Computed values

DFT-r2SCAN gives vacancy-mediated indium diffusion in hexagonal V$_{2}$AlC (vanadium aluminum carbide) (space group P6$_{3}$/mmc, no. 194) (on Al's site, paired with a vacancy of Al) a m_In at the TS of 0 Bohr magnetons, a relaxation volume at the saddle point of 6.5 Å^3, a nearest indium-vanadium distance at the transition state of 2.71 angstrom and a nearest indium-aluminum distance at the transition state of 2.85 angstrom.
DFT-r2SCAN predicts that vacancy-mediated indium diffusion in trigonal Al$_{3}$Ni$_{2}$ (space group P$\bar{3}$m1, no. 164) (starting from In on Ni's site and a vacancy of Ni, whose lowest pair has In moved to Al's site) has a m_In at the TS of 0 Bohr magnetons, a relaxation volume at the saddle point of 17.1 Å^3, a nearest indium-nickel distance at the transition state of 2.71 angstrom and a nearest indium-aluminum distance at the transition state of 2.73 angstrom.
DFT-r2SCAN predicts that In migration by the interstitial mechanism in MoSi2 (space group I4/mmm) has a local magnetic moment on In in the most stable configuration of 0 Bohr magnetons, a ΔV$_{rel}$ (ground state) of 28.1 Å^3, a minimum In-Si distance in the ground state of 2.58 angstrom and a minimum In-Mo distance in the ground state of 2.68 angstrom.
DFT-r2SCAN gives the In_Ag–Mn_Ag defect pair in cubic Ag (silver) (space group Fm$\bar{3}$m, no. 225) (108-site supercell, 2.97 Å apart, on lattice sites 2.90 Å apart, sharing 4 host neighbours) an atomic magnetic moment of indium of 0.02 Bohr magnetons and an atomic magnetic moment of manganese of 4.27 Bohr magnetons.